- MnCl2(10-14), reaction Mn* + Cl* + H2O(g) → Mn(OH)* + HCl(g) at a top Mn atom (originally bonded to 5 Cl), 1.58 nm² supercell: HSE06-D3(BJ)//r2SCAN+rVV10 (remark: not checked against measurements) reaction energy of the ligand's uptake 0.46 eV
- HCOOH* → HCO* + OH* on PF3-precovered Mo(110) (3.6 PF3/nm²), supercell area of 1.12 nm²: rev-vdW-DF2 C-O distance in the transition state (breaking bond) 1.78 Å, magnitude of the transition state's imaginary frequency (rigid slab) 359 cm-1, net Bader charge on the adsorbate in the transition state -1.06 e, zero-point correction to the forward barrier -0.08 eV